DFT results

Crystal	Functional	Result
In(101) on BaWO4(001) (scheelite structure)	r²SCAN+rVV10 with HSE06 band edges	electron barrier 1.86 eV
hexagonal LaBr3(10-10)/tetragonal LaCuOSe(100)	r²SCAN+rVV10	work of separation 0.374 J/m²; shortest distance across 2.87 Å; interface dipole 0.565 eV
orthorhombic Mg2PN3(100)/hexagonal BeO(0001)B, lattice match 2	r²SCAN+rVV10	work of separation 2.15 J/m²; shortest distance across 1.56 Å; interface dipole -0.221 eV
cubic Na(110)/cubic PtAl(110)	r²SCAN+rVV10	work of separation 1.54 J/m²; shortest distance across 2.81 Å; contact potential -1.84 eV